compound & functional & volume [A^3/atom] \\
\hline
β-SrHN & GGA-PBEsol & 13.5 \\